* RbK2Tl2Cl5 (space group Immm): r2SCAN+rVV10 formation energy -1.84 eV per atom
* KBeP (space group P63/mmc): HSE net magnetic moment 0.00 μB per atom
* Na2 O3 Pb2 (space group I213): r²SCAN volume 17.3 Å³ per atom
* Al2 Li2 Zn1 (space group R-3m): r²SCAN width of the hyperbolic range of photon energy 0.00 eV, chroma C* 3, lightness L* 88, redness a* 0.00, yellowness b* 3, least plasma energy over polarisations 5.37 eV
* Au4 K3 Zn5 (space group R3m): r2SCAN+rVV10 density 8.18 g/cm³, cohesive energy 2.34 eV/atom, states at Fermi level 0.29 per eV per atom
* Ca1 H5 La1 Pd1 (space group I4mm): r²SCAN formation energy -0.64 eV per atom
* NaTbW2O8 (space group P1): r²SCAN largest coupling of a longitudinal thickness vibration 1.3 %, largest longitudinal piezoelectric strain coefficient 2.6 pC/N, largest longitudinal piezoelectric stress coefficient 0.42 C/m², largest transverse coefficient e31,f of a clamped film 0.65 C/m², largest longitudinal piezoelectric voltage coefficient 21.9 mV m/N, largest harvesting figure e31,f²/ε 3.5 GPa
* Zr2TlN (space group P63/mmc): phonons alone in r2SCAN, at 300 K mean free path of electrons at 300 K in r2SCAN 5.2 nm
* As1 Ca1 Li1 (space group Pnma): r²SCAN density 3.30 g/cm³, energy above competing phases -81 meV/atom, cohesive energy 3.41 eV/atom
* Br4 Rb1 Tl3 (space group Pm-3m): an optimally tuned hybrid (PBE-based, with a spin-orbit correction) calculated excess of the least direct gap over the band gap, by the optimally tuned hybrid 0.00 eV
* Co1 Si3 Yb1 (space group I4mm): phonons alone in r2SCAN, at 300 K mean free path of electrons at 300 K in r2SCAN 9.7 nm
* Sn3 Sr5 (space group I4/mcm): r²SCAN net magnetic moment 0.00 μB per atom
* cubic SrGeO3: r²SCAN density-of-states mass of the electrons 0.18 mₑ, electron mass in the lightest direction 0.19 mₑ, electron mass in the heaviest direction 0.19 mₑ, density-of-states mass of the holes 4.75 mₑ, hole mass in the lightest direction 1.72 mₑ, hole mass in the heaviest direction 1.72 mₑ
* orthorhombic NiGe (space group Pnma): PBEsol, Reuss's bound at 300 K Reuss bulk modulus at 300 K by PBEsol 145 GPa
* Ga2 Se4 Sr1 (space group Cccm): r²SCAN density 4.73 g/cm³, energy above competing phases 6 meV/atom, cohesive energy 3.75 eV/atom
* ordered LiSn0.5Si0.5S2 (space group Cm): r2SCAN+rVV10 density 2.92 g/cm³, energy above competing phases 14 meV/atom, cohesive energy 4.00 eV/atom